CaAu₂ (P6/mmm, #191)
functional: r2SCAN+rVV10
enthalpy of formation: -0.70 eV atom⁻¹

Ti2IrGa (Fm-3m)
functional: PBE
magnetization M: 0.00 μ_B/atom

Pb₄HgTe₅ (R3̄m, #166)
functional: HSE06
calculated band gap: 0.52 eV

Y₆C₂I₇ (C2/m, #12)
functional: r2SCAN+rVV10
enthalpy of formation: -1.30 eV atom⁻¹

HgUO4 (R-3m)
functional: r2SCAN+rVV10
remark: without LO-TO splitting
highest optical phonon frequency at Γ: 618 cm^-1

B2 ScCd (Pm3̄m, #221)
functional: r2SCAN, from the Fermi surface
average unscreened plasma frequency: 4.41 eV

CaMgSbBr (P3̄m1, #164)
functional: HSE06+D3
atomic volume: 28.7 Å3/atom

GeAsSe (C2/m, #12)
functional: r2SCAN+rVV10
energy barrier for interlayer sliding: 3.89 meV/Å²
interlayer sliding barrier (at the harder gap if there are two): 3.89 meV/Å²

KInTe2 (I4/mcm)
functional: PBE
enthalpy of formation: -0.71 eV atom⁻¹

Cs₂CaGeBr₆ (R3̄, #148)
functional: r2SCAN+rVV10
enthalpy of formation: -1.72 eV atom⁻¹

Na2HgS2 (P21/c)
functional: r2SCAN+rVV10
magnetization M: 0.00 μ_B/atom

KZr₃C₂O₂ (P3m1, #156)
functional: PBEsol
mass density: 5.67 g/cm3
N(EF): 0.12 per eV per atom

Pd₇Be (R3, #146)
functional: r2SCAN
majority-minus-minority spin polarisation of the current: 0.0 %
ħω_p (minimum over directions): 2.03 eV
largest principal plasma frequency: 2.21 eV
ρ0λ: 18.9 10⁻¹⁶ Ω m²
resistivity–mean free path product along the most favorable axis: 16.3 10⁻¹⁶ Ω m²
ρλ figure of merit along the least favorable axis: 20.5 10⁻¹⁶ Ω m²

TeS2 (P-3m1)
functional: r2SCAN
largest principal effective mass of holes: 1.06 mₑ
vertical energy spacing from the valence band edge to the next band below: 1.51 eV
smallest splitting between the lowest and next conduction bands near the conduction band minimum: 0.94 eV
minimum splitting between the top two valence bands near the VBM: 1.15 eV
valence-band complexity factor: 4.3

LaCoH₃ (Pm3̄m, #221)
functional: r2SCAN
atomic volume: 10.0 Å3/atom

ordered TlI₀.₅Br₀.₅ (Fm3̄m, #225)
functional: rev-vdW-DF2
magnetization M: 0.00 μ_B/atom